DFT results

Q: What does PBEsol give for Sn substituting for Ge in Hf3Ti2Ge3 (P63/mcm) (1 in 12)?
A: The ΔE_sub is 1.1 eV.

Task: estimate the r2SCAN result for a substitutional Ni impurity at the Al site in purple gold (AuAl2) (1 out of 16).
Answer: ΔE_sub 1.4 eV

Q: What does PBEsol give for a substitutional Pb impurity at the Si site (4-fold site) in CaNiSi2 (C2/c) (1 out of 16)?
A: The ΔE_sub is 2.0 eV.

Task: estimate the r2SCAN+SOC result for neutral antisite C on the N sublattice (next to 5 Hf and 1 Zr) in Hf5ZrC3N3 (Amm2) (periodic cell with 24 atoms).
Answer: density of states N(E) averaged over approximately E_F ± 0.4 eV 0.194 states/eV per atom

Q: What does r2SCAN+SOC give for the (10-10) facet of HfMoAs (P-62m) (18.3 Å thick layer)?
A: The work function Φ is 4.0 eV.

Task: estimate the HSE06 result for the (0001) facet of Ni3Ti-type TiPt3 (6.7 Å thick layer).
Answer: computed energy gap 0.0 eV

Task: estimate the r2SCAN+SOC result for Pb substituting for Al in Au6CuAl2 (Fmmm) (1 in 6).
Answer: density of states N(E) averaged over approximately E_F ± 0.4 eV 0.293 states/eV per atom

Q: What does optPBE-vdW give for Ti6Ga2As (P-62m)?
A: The density of states N(E) averaged over approximately E_F ± 0.4 eV is 0.946 states/eV per atom.

Q: What does HSE06 give for the (100) surface of Cd4FeOSe4 (I-4) (9.1 Å film) (remark: doubtful)?
A: The electron affinity χ is 5.0 eV.

Task: estimate the PBEsol result for the (100) facet of ThRuSi3 (I4mm) (6.3 Å thick layer).
Answer: γ_surf 1.7 J/m^2

Q: What does HSE06 give for the (110) facet of zinc-blende ZnPo (11.1 Å thick layer)?
A: The electron affinity χ is 3.8 eV.

Q: What does PBEsol give for the (11-20) surface of La2CuZnSi2 (P-6m2) (4.2 Å film)?
A: The density of states N(E) averaged over approximately E_F ± 0.2 eV is 0.875 states/eV per atom.